Calculated properties

At the LDA level, HfGe (space group P63/mmc) shows a ΔEf of -0.68 eV per atom. At the optB86b-vdW level, In3AlN3P (space group Cm) (remark: doubtful: it includes the strain energy of another functional's geometry) shows a ΔEf of -0.28 eV per atom.